HSE06 gives triclinic ordered In0.125Ga0.375Al0.5Sb0.125As0.875 (P1, no. 1) an InGa3Al4As8–InGa3Al4Sb8 mixing energy (C2 endmembers as reference) of 15.86 meV/atom.